{"compound": "MgCd2Hg2Se5", "space_group": "I-4m2", "method": "PET-OMAD-S (machine-learned potential)", "C44 [GPa]": 20.51, "Hill-averaged Poisson ratio": 0.374, "polycrystalline longitudinal sound velocity [km/s]": 3.288, "speed of sound (shear waves, polycrystal) [km/s]": 1.473, "Debye temperature from elastic constants [K]": 162.9}
{"compound": "trigonal Sr₂In₆Ge", "space_group": "P3̄m1, no. 164", "method": "DFT (LDA)", "D(E) averaged from about 0.2 eV below to about 0.2 eV above E_F [states/eV per atom]": 0.451}
{"compound": "monoclinic GeIBr", "space_group": "C2/m, no. 12", "method": "rev-vdW-DF2", "harmonic mean of the directional hole effective masses [m_0]": 0.699}
{"compound": "Ti4CoIr8Al3", "space_group": "P4/mmm", "system": "at 8 GPa", "method": "DFT-PBEsol", "D(E) averaged from about 0.4 eV below to about 0.4 eV above E_F [states/eV per atom]": 0.718, "electron spin polarization in an energy window around E_F [%]": -16.59, "maximum spin magnetic moment on a single atom [Bohr magnetons]": 1.896}
{"compound": "cubic NaBa₂O₆Cl", "space_group": "Fm3̄m, no. 225", "method": "DFT-PBEsol", "V/N [Å³ per atom]": 13}
{"compound": "rhombohedral HfZr₂S₃Se₃", "space_group": "R3, no. 146", "system": "-0.5% uniaxial strain along [11-20]", "method": "HSE06+D3(BJ)", "computed band-gap energy [eV]": 1.3}
{"compound": "orthorhombic Mg₅OSe₄", "space_group": "Immm, no. 71", "method": "DFT-PBEsol", "V/N [Å³ per atom]": 18}
{"compound": "tetragonal Cs₂RbRuF₆", "space_group": "I4/m, no. 87", "method": "hybrid DFT (HSE06)", "maximum spin magnetic moment on a single atom [Bohr magnetons]": 0.885}
{"compound": "beta-HgS", "space_group": "F4̄3m, no. 216", "system": "-0.75% biaxial strain in the (001) plane", "method": "Stillinger-Weber (force field)", "strain-induced change in total energy [meV atom⁻¹]": 0.719, "mean in-plane stress σ_∥ (positive = tensile) [GPa]": -0.614}
{"compound": "hexagonal Hf₆CoSe₂", "space_group": "P6̄2m, no. 189", "system": "+0.8% uniaxial strain along [1-100]", "method": "hybrid DFT (HSE06)", "D(E) averaged from about 0.2 eV below to about 0.2 eV above E_F [states/eV per atom]": 0.394, "strain-induced change in total energy [meV atom⁻¹]": 0.607, "tension-positive uniaxial stress [GPa]": 1.349}
{"compound": "monoclinic Gd₂Si₂O₇", "space_group": "C2/m, no. 12", "method": "DFT (r2SCAN)", "maximum spin magnetic moment on a single atom [Bohr magnetons]": 6.752}
{"compound": "tetragonal TaMnPd₆", "space_group": "P4/mmm, no. 123", "method": "DFT-PBEsol", "remark": "doubtful", "E_MAE (easy axis > 0) [meV atom⁻¹]": 0.027, "uniaxial magnetocrystalline anisotropy constant K_u (positive for easy axis) [MJ/m³]": 0.297}
{"compound": "rhombohedral Co₂AgCu₂", "space_group": "R3̄m, no. 166", "method": "DFT (r2SCAN)", "computed band-gap energy [eV]": 0.0}
{"compound": "monoclinic Sc₂Pd₄ZnIn", "space_group": "C2/m, no. 12", "system": "C2/m order", "method": "PET-OMAD-S (machine-learned potential)", "formation enthalpy [eV per atom]": -0.8}
{"compound": "trigonal PdNi₆Au₂In₃", "space_group": "P3m1, no. 156", "method": "MACE-MPA-0 (machine-learned potential)", "V/N [Å³ per atom]": 15}
{"compound": "monoclinic PtCu₅", "space_group": "C2/m, no. 12", "method": "SevenNet-0 (machine-learned potential)", "formation enthalpy [eV per atom]": -0.1}
{"compound": "triclinic C₄H₆N₄O₃Se₂", "space_group": "P1̄, no. 2", "system": "at 2 GPa", "method": "rVV10", "remark": "doubtful", "harmonic mean of the directional hole effective masses [m_0]": 3.771}
{"compound": "tetragonal YPd₅Al₂", "space_group": "I4/mmm, no. 139", "method": "DFT (r2SCAN)", "V/N [Å³ per atom]": 16}
{"compound": "CaIrGaSn", "space_group": "Cmc21", "system": "at 1.5 GPa", "method": "HSE12s+SOC", "D(E) averaged from about 0.2 eV below to about 0.2 eV above E_F [states/eV per atom]": 0.383}
{"compound": "TaSSe", "system": "sheet, on the lattice of MoSSe", "method": "DFT-PBEsol", "remark": "doubtful", "WF [eV]": 5.6}
{"compound": "monoclinic NaSeO₂F", "space_group": "P2₁/m, no. 11", "method": "DFT (r2SCAN)", "effective mass of electrons [m_0]": 1.68}
{"compound": "rhombohedral Sr₄IrAg₃", "space_group": "R3̄m, no. 166", "method": "PET-OMat-S (machine-learned potential)", "G_Hill [GPa]": 16.85, "isotropic Young's modulus in the Voigt–Reuss–Hill (VRH) scheme [GPa]": 43.69, "C11 [GPa]": 57.75, "C12 [GPa]": 26.92, "C13 [GPa]": 21.65, "C33 [GPa]": 66.30}
{"compound": "orthorhombic Sr₂GeO₄", "space_group": "Fddd, no. 70", "system": "+0.8% uniaxial strain along [100]", "method": "PET-OMAD-S+D3(BJ) (machine-learned potential)", "strain-induced change in total energy [meV atom⁻¹]": 0.370, "tension-positive uniaxial stress [GPa]": 0.957}
{"compound": "triclinic K₂Sn₄SeS₇", "space_group": "P1, no. 1", "method": "hybrid DFT (HSE06)", "computed band-gap energy [eV]": 2.6}
{"compound": "orthorhombic InB₆N₄As₃", "space_group": "Imm2, no. 44", "method": "TPSS", "D(E) averaged from about 0.4 eV below to about 0.4 eV above E_F [states/eV per atom]": 0.069}
{"compound": "hexagonal WN", "space_group": "P6̄m2, no. 187", "system": "+1.5% uniaxial strain along [0001]", "method": "TPSS", "D(E) averaged from about 0.2 eV below to about 0.2 eV above E_F [states/eV per atom]": 0.526, "mean Fermi velocity ⟨v_F⟩ [10⁵ m/s]": 7.063}
{"compound": "tetragonal WPd₇", "space_group": "I4/mmm, no. 139", "system": "at 1.5 GPa", "method": "DFT-PBEsol", "D(E) averaged from about 0.2 eV below to about 0.2 eV above E_F [states/eV per atom]": 0.729}
{"compound": "rhombohedral PtAgSn₆", "space_group": "R3̄, no. 148", "method": "hybrid DFT (HSE06)", "B_0 [GPa]": 59}
{"compound": "monoclinic C₂H₈FN₄O₄P", "space_group": "Cc, no. 9", "system": "-1.6% uniaxial strain along [001]", "method": "HSE06+BSE", "binding energy E_b of the lowest-energy direct exciton [eV]": 2.996, "lowest bright exciton energy [eV]": 4.812, "real part of the complex refractive index at 589 nm with excitonic effects": 1.699}
{"compound": "rhombohedral InScZnO₄", "space_group": "R3m, no. 160", "system": "+2% biaxial strain in the (0001) plane, other dimensions held", "method": "DFT (r2SCAN)", "computed minimum direct band gap [eV]": 2.178}
{"compound": "gamma-Si3N4", "space_group": "Fd-3m", "system": "+0.8% uniaxial strain along [110]", "method": "PET-OMAD-S (machine-learned potential)", "strain-induced change in total energy [meV atom⁻¹]": 1.003, "tension-positive uniaxial stress [GPa]": 4.794}
{"compound": "rhombohedral SrCu₆F₈", "space_group": "R3̄, no. 148", "system": "+2.25% biaxial strain in the (0001) plane", "method": "DFT (r2SCAN)", "remark": "doubtful", "harmonic mean of the directional hole effective masses [m_0]": 5.254}